First-principles data

Crystal, Space group, Functional, Remark, Result
Fe1 Zn1 Zr6, C2/m, DFT-r2SCAN, -, mean spins by Hirshfeld partitioning (Fe) 1.19 μB
Sc2MgFe, P4/mmm, DFT-r2SCAN, -, mean spins by Hirshfeld partitioning (Fe) 1.96 μB
Sc2MgCo2, Immm, DFT-r2SCAN, -, mean spins by Hirshfeld partitioning (Co) 0.93 μB
In2 Ti3 V1, P-3m1, DFT-r2SCAN, -, mean spins by Hirshfeld partitioning (V) 1.98 μB
Co2 Ga3 Sc2, C2/m, DFT-r2SCAN, "The state that began with all its spins parallel has lost its moments, and lies 4.8 meV per spin above this order in r2SCAN, which is far less than parallel spins do in the model. So its spins don't follow the model, and none of these values can be relied on", mean spins by Hirshfeld partitioning (Co) 0.49 μB
Al1 V1 Zr1, Imma, DFT-r2SCAN, -, mean spins by Hirshfeld partitioning (V) 1.89 μB
Ti3Mn2Co, P4/mmm, DFT-r2SCAN, -, mean spins by Hirshfeld partitioning (Mn) 1.28 μB; mean spins by Hirshfeld partitioning (Co) 0.96 μB
Nb6FeIn, Pm-3, DFT-r2SCAN, -, mean spins by Hirshfeld partitioning (Fe) 2.56 μB
Al2 Mn1 Ti6, P-62m, DFT-r2SCAN, -, mean spins by Hirshfeld partitioning (Mn) 2.18 μB
Cs2 Se1 Te2 V1, C2/m, DFT-r2SCAN, -, mean spins by Hirshfeld partitioning (V) 0.57 μB
Fe1 Ru2 Zr3, P4/mmm, DFT-r2SCAN, -, mean spins by Hirshfeld partitioning (Fe) 1.34 μB
Fe1 Hf2, I4/mcm, DFT-r2SCAN, -, mean spins by Hirshfeld partitioning (Fe) 1.06 μB
Fe1 Sc5 Zn4, P4/mmm, DFT-r2SCAN, -, mean spins by Hirshfeld partitioning (Fe) 2.14 μB
Fe1 Mn1 Nb1 Ti1, P4mm, DFT-r2SCAN, -, mean spins by Hirshfeld partitioning (Fe) 1.13 μB
Co1 Fe1 Sc1 Ti1, F-43m, DFT-r2SCAN, -, mean spins by Hirshfeld partitioning (Fe) 1.08 μB; mean spins by Hirshfeld partitioning (Co) 1.02 μB
Co1 Cu2 Pd1 Sc4, R-3m, DFT-r2SCAN, -, mean spins by Hirshfeld partitioning (Co) 1.27 μB
Cr1 Rh3 Ti4, P4/mmm, DFT-r2SCAN, -, mean spins by Hirshfeld partitioning (Cr) 1.19 μB
Co1 Hf1 In1, Cmcm, DFT-r2SCAN, -, mean spins by Hirshfeld partitioning (Co) 0.88 μB
Fe1 Sc3 Zn2, P4/mmm, DFT-r2SCAN, -, mean spins by Hirshfeld partitioning (Fe) 2.12 μB
Co6 La12 Sn1, Im-3, DFT-r2SCAN, -, mean spins by Hirshfeld partitioning (Co) 0.79 μB
Co1 Ru3, P6_3/mmc, DFT-r2SCAN, -, mean spins by Hirshfeld partitioning (Co) 1.30 μB
Mn1 Pd1 Zr2, P4/mmm, DFT-r2SCAN, -, mean spins by Hirshfeld partitioning (Mn) 3.29 μB
Fe1 Ni4 S4, I-42m, DFT-r2SCAN, -, mean spins by Hirshfeld partitioning (Fe) 2.54 μB
Sc3FeGa3Ge2, P-62m, DFT-r2SCAN, "The state that began with all its spins parallel has lost its moments, and lies 54 meV per spin above this order in r2SCAN, which is far less than parallel spins do in the model. So its spins don't follow the model, and none of these values can be relied on", mean spins by Hirshfeld partitioning (Fe) 1.56 μB